a 3-atom Ru cluster on Si(100)-(2×1), with one H on each dimer atom, lowest form found, including any reaction with the surface
functional: r2SCAN+rVV10
remark: an atom lies within the surface; the lowest form lies wholly beneath the top layer; it reacts with the surface, and a lower structure may well be missing
d_min(Si_surf): 2.37 Å
cluster net spin magnetic moment from Hirshfeld analysis: 0.0 μ_B